Compound; Space group; System; Theory; Result
CaCo2P2; #139; (100) surface plane, film thickness 7.6 Å; PBEsol; surface energy 1.54 J m⁻²
ordered GaP0.5As0.5; #115; (100) surface plane, film thickness 5.9 Å; PBEsol; ionization potential 5.10 eV
B2NP; #160; (11-20) surface plane, film thickness 7.2 Å; vdW-DF; electron affinity (EA) 4.78 eV
ordered Hf0.5Ti0.5O2; #12; (001) surface plane, film thickness 6.5 Å; PBEsol; computed direct band gap 3.396 eV